Calculated properties

Calculations on SrSn2Br6·5H2O in C2/c, no. 15 with r²SCAN+rVV10 yield an average QTAIM charge of Sr of 1.70 e, an average QTAIM charge of Sn of 1.19 e, an average QTAIM charge of O of -1.23 e, an average QTAIM charge of H of 0.60 e and an average QTAIM charge of Br of -0.65 e.
With DFT-r2SCAN, we obtain for NiMgSc4 in F-43m, no. 216 an elastic shear modulus of 23.6 GPa, an elastic modulus of 63.2 GPa, a Poisson's ratio σ of 0.34, a ρ of 3.37 g/cc, a bulk modulus of 66.4 GPa and a Ranganathan–Ostoja-Starzewski anisotropy index of 0.37.
With DFT-r2SCAN, we obtain for Bi5Sr8Cl in I-4, no. 82 an electronic band gap at the r2SCAN level without SOC of 0.87 eV.
With r²SCAN with spin–orbit coupling, we obtain for Rb2NaAlAs2 in Ibam a VB spin splitting of 0.00 meV, a spin-splitting parameter α of the valence band of 0.00 eV Å, a conduction band spin-splitting energy of 0.00 meV and a k-linear conduction-band spin-splitting coefficient of 0.00 eV Å.
With DFT-r2SCAN, we obtain for Pd2NiTi in P4/mmm, no. 123 a Ti 3d orbital occupancy per atom of 2.7, a titanium 3d band centre (filled states only, Fermi level at zero) of -3.20 eV, a Ni 3d orbital occupancy per atom of 8.9, a nickel 3d band centre (filled states only, Fermi level at zero) of -2.10 eV, a Pd 4d orbital occupancy per atom of 9.2 and a palladium 4d band centre (filled states only, Fermi level at zero) of -4.27 eV.
Calculations on Rb2CsGe2Cl7 in C2/m, no. 12 with r²SCAN+rVV10 yield an electron m* (∥ a) of 0.28 mₑ, a b-axis electron effective mass of 0.30 mₑ and a m_e* (⊥ ab) of 12 mₑ.
With DFT-HSE06, we obtain for V3TiO8 in P1, no. 1 a theoretical smallest direct band-gap energy E_g,dir of 2.37 eV.
With DFT-r2SCAN, we obtain for AgMg11La in C2/m, no. 12 a reflectivity (450 nm) of 72 %, a reflectivity (550 nm) of 73 %, a reflectivity (633 nm) of 77 % and a reflectivity (650 nm) of 77 %.
Calculations on Zn5Hf3 in Cmcm, no. 63 with DFT-r2SCAN yield an interband ε_2 at 3 eV of 11 and an interband ε_2 at 5 eV of 8.5.
With DFT-r2SCAN, we obtain for Al4FeMg in Pmma, no. 51 a heat of formation of -0.10 eV atom⁻¹.
With DFT-r2SCAN, we obtain for Al2Os2GdB in P4/mmm, no. 123 a magnetic moment of 1.20 μB per atom.
With DFT-r2SCAN, we obtain for In2Ti3HfC2 in P3m1, no. 156 a Hf 5d contribution to N(E_F) in states per eV per Hf atom of 0.33, a Ti 3d contribution to N(E_F) in states per eV per Ti atom of 0.49, an In 5s contribution to N(E_F) in states per eV per In atom of 0.030, an In 5p contribution to N(E_F) in states per eV per In atom of 0.099 and a C 2p contribution to N(E_F) in states per eV per C atom of 0.022.